Calculated properties

## ferroelectric orthorhombic HfO$_2$, Al dopant on a Hf site (AlHf), charge 0, spin 1/2, about C1 symmetry, nucleus: Hf with 7 O at 2.04 to 2.27 Å, 3.69 Å from the atom with the most spin
DD-PBE0 on HSE06 geometries results
remark: a lower, rearranged state exists; the electron may be partly the host's own; the isotropic part lacks core polarization
Hf-177 isotropic HFCC: -4.13 MHz
¹⁷⁷Hf dipolar HFC A$_{dip}$ (A∥ = A$_{iso}$ + 2A_dip): 0.12 MHz